DFT results

r²SCAN gives BeNaAgSiSe4 (I-4) (uniaxial [110] strain of -0.8%) an εs of 8.8.